| compound | case | functional | remark | preferred charge state in the p-type limit (Fermi level at the GaAs VBM) [e] | thermodynamically stable charge state at EF = E_CBM in GaAs [e] |
|---|---|---|---|---|---|
| As vacancy with added H near the Al2O3/Ga-terminated GaAs(001) interface | 1.7 Å into the GaAs from interface 1, the upper cation-terminated (001) face of GaAs against Al2O3 | r²SCAN | one site in one model; shallow levels aren't counted; the passivant doesn't stay bonded at the defect; includes a wider rearrangement of the stack; its depth differs with its charge | 2 | 0.00 |